Calculated properties

| Formula | Symmetry | System | Theory | Remark | Result |
|---|---|---|---|---|---|
| La₂AuZnSi₂ | P6̄m2 | - | DFT-PBEsol | - | ΔH_f -0.75 eV/atom |
| AlB2-type ZrB₂ | - | strained +1.5% in shear between [0001] and [11̄00] | DFT-r2SCAN | - | calculated energy gap 0.00 eV |
| CdZn₅S₆ | Pmm2 | - | PET-OMAD-S (machine-learned potential) | - | mean atomic volume 20.0 A^3/atom |
| chalcopyrite LiInTe₂ | - | (110) biaxial strain, ε = +2.4% | DFT-r2SCAN | - | mean atomic volume 34.4 A^3/atom |
| K₂Na₂OSe | P4mm | (100) biaxial strain, ε = -1.6% | DFT-PBEsol | without LO-TO splitting | highest Γ-point phonon frequency 260 cm⁻¹ |
| ScFeB₂O₆ | R3̄ | - | DFT-PBEsol | not the ground state | elastic constant C33 215.5 GPa; elastic constant C44 78.07 GPa; largest single-site spin moment (m_max) 3.978 μ_B; ν_VRH 0.295; longitudinal wave speed c_L in a polycrystal 8.695 km/s; S-wave velocity of the polycrystalline material 4.686 km/s |
| BaCa₂Si₆ | R3̄ | - | PET-OMAD-S (machine-learned potential) | - | bulk modulus 59 GPa |
| MgSn₂S₂Se | Immm | - | AM05 | - | mean atomic volume 22.9 A^3/atom |
| MgZn2S2Te | Imm2 | -2.4% uniaxial strain along [100], other dimensions held | DFT-HSE06 | - | calculated energy gap 1.98 eV |
| Mg₂In₂IBr₃Cl₂ | Fmmm | - | MACE-MPA-0 (machine-learned potential) | - | mean atomic volume 29.8 A^3/atom |
| WReS₃Se | P3m1 | - | DFT-r2SCAN | doubtful: it includes the strain energy of another functional's geometry | ΔH_f -0.58 eV/atom |
| VSn | P6/mmm | - | DFT-r2SCAN | - | ρλ figure of merit for c-axis transport 44.96 10⁻¹⁶ Ω m² |
| CrFeCoSi | F4̄3m | - | PBEsol+DMFT | - | largest paramagnetic-state d-shell local moment at long times 2.094 μ_B; largest unscreened (instantaneous) d-shell local moment 2.452 μ_B |
| Mn2Ru4Al3In3 | I4/mmm | - | DFT-HSE06 | - | calculated energy gap 0.00 eV |
| Bi₃S₃O₂ | I4/mmm | - | HISS | - | calculated E_g (direct) 1.028 eV |
| SrH₂PbO₂BrCl | Cm | - | DFT-r2SCAN | - | mean atomic volume 18.8 A^3/atom |
| HfAuNiZn | F-43m | - | DFT-PBEsol | - | bulk modulus 162 GPa |
| ordered Ta₀.₅Nb₁.₅Ni | Amm2 | (100) biaxial strain, ε = -1.6% | DFT-r2SCAN | without LO-TO splitting | highest Γ-point phonon frequency 263 cm⁻¹ |
| MgNiO2 | I41/amd | +1% biaxial strain in the (001) plane | DFT-HSE06 | not the ground state | calculated energy gap 3.57 eV |
| Ba2CaF6 | Immm | - | DFT-r2SCAN | - | mean atomic volume 17.5 A^3/atom |
| Cd5SSe3Te | R3m | - | GW (G0W0 from r2SCAN) | - | calculated E_g (direct) 0.918 eV |
| Ba₂ZrMnO₆ | Fm3̄m | - | PET-OMat-S (machine-learned potential) | not the ground state | mean atomic volume 13.6 A^3/atom |
| Ta₃In | P4/mmm | under biaxial strain of +2.4% in the (100) plane, other dimensions fixed | DFT-HSE06 | without LO-TO splitting | highest Γ-point phonon frequency 174 cm⁻¹ |
| MgTaIr₂ | I4/mmm | - | DFT-PBEsol | - | ⟨ρλ⟩ (orientational average) 15.91 10⁻¹⁶ Ω m²; product of resistivity and electron mean free path in the ab plane 131.4 10⁻¹⁶ Ω m²; ρλ figure of merit for c-axis transport 5.768 10⁻¹⁶ Ω m²; ν_VRH 0.290; longitudinal wave speed c_L in a polycrystal 4.971 km/s; S-wave velocity of the polycrystalline material 2.704 km/s |
| Hf₃Al₂B₄ | R32 | uniaxially strained by +1.6% along [11̄00] | PET-OMAD-S (machine-learned potential) | - | lowest Γ-point phonon frequency excluding acoustic modes (imaginary reported as negative) 107.0 cm⁻¹ |
| FeSeS | Pmn2₁ | - | DFT-PBEsol | doubtful | average high-frequency dielectric constant 23.05; directionally averaged long-wavelength refractive index 4.801 |
| Rb₂PoCl₆ | Fm3̄m | - | DFT-HSE06 | - | calculated energy gap 4.03 eV |
| alpha-KrF2 | I4/mmm | - | HISS | - | calculated energy gap 6.39 eV |
| CuHf2As3 | P-4m2 | - | WC | - | ΔH_f -0.69 eV/atom |
| Ti₆Ga₂O | P3̄m1 | - | DFT-r2SCAN | - | calculated energy gap 0.00 eV |
| BiCuOS | P4/nmm | - | DFT-PBEsol | without LO-TO splitting | highest Γ-point phonon frequency 440 cm⁻¹ |
| ZnSiO₃ | Pm3̄m | - | rigid-ion Morse (force field) | - | longitudinal wave speed c_L in a polycrystal 8.481 km/s; S-wave velocity of the polycrystalline material 4.704 km/s; θ_D from elastic constants 745.8 K |